Relaxed structures from a DFT study of the gas-phase ligand exchange MoI4 + Zn(C2H5)2 → Mo(C2H5)I3 + Zn(C2H5)I

They can include metastable forms and fragments. Learned potentials proposed many of the starting structures.

A free molecule (2 C, 5 H, 3 I and 1 Mo atoms, triplet), relaxed in ωB97X-D3(BJ):
11
pbc="F F F"
Mo 0.759 0.432 -0.872
C -0.948 -0.467 -0.213
H -1.849 0.108 -0.475
H -1.035 -1.506 -0.566
C -0.461 -0.302 1.215
H -0.289 -1.259 1.726
H -1.1 0.359 1.816
H 0.551 0.203 1.266
I 0.849 2.89 -0.124
I 0.708 0.563 -3.421
I 2.816 -1.02 -0.352

A free molecule (2 C, 5 H, 3 I and 1 Mo atoms, singlet), relaxed in ωB97X-D3(BJ):
11
pbc="F F F"
Mo -1.112 0.499 -0.008
C 0.194 -1.047 0.211
H 0.198 -1.459 1.232
H 0.038 -1.844 -0.531
C 1.312 -0.072 -0.103
H 0.927 0.978 -0.301
H 2.007 0.076 0.734
H 1.85 -0.312 -1.03
I -1.196 1.382 -2.415
I -3.409 -0.515 0.433
I -0.808 2.315 1.779

The products' complex (4 C, 10 H, 4 I, 1 Mo and 1 Zn atoms, triplet), relaxed in ωB97X-D3(BJ):
20
pbc="F F F"
Mo -1.067 1.122 -0.141
I 1.639 1.703 0.275
I -3.621 0.698 -0.538
I -0.738 -0.883 1.611
I -0.385 -0.133 -2.35
Zn 1.305 -0.847 -0.231
C -1.303 3.18 0.092
H -2.157 3.506 -0.515
H -0.418 3.804 -0.067
C -1.63 2.864 1.522
H -1.586 1.74 1.739
H -0.899 3.264 2.238
H -2.663 3.101 1.807
C 2.352 -2.481 -0.534
H 2.932 -2.704 0.378
H 3.093 -2.281 -1.328
C 1.467 -3.675 -0.913
H 0.731 -3.904 -0.125
H 2.054 -4.594 -1.085
H 0.894 -3.481 -1.836

An intermediate (4 C, 10 H, 4 I, 1 Mo and 1 Zn atoms, triplet), relaxed in ωB97X-D3(BJ):
20
pbc="F F F"
Mo 0.357 2.204 0.744
I 2.491 3.62 0.554
I -0.364 0.728 2.769
I -1.044 1.762 -1.386
I -1.122 4.207 1.517
Zn -0.227 -0.433 0.201
C -1.317 -2.025 -0.127
H -0.95 -2.853 0.504
H -1.172 -2.35 -1.172
C -2.805 -1.768 0.147
H -2.981 -1.47 1.194
H -3.202 -0.956 -0.486
H -3.427 -2.66 -0.044
C 1.758 0.348 0.183
H 1.78 -0.704 0.558
H 2.445 0.801 0.914
C 2.334 0.379 -1.235
H 1.684 -0.154 -1.948
H 3.332 -0.087 -1.282
H 2.431 1.41 -1.605
